rhombohedral perovskite KNbO3
functional: DFT (PBEsol)
mean clamped-ion dielectric constant: 5.182
measured: KNbO3 (Amm2): electronic permittivity 4.69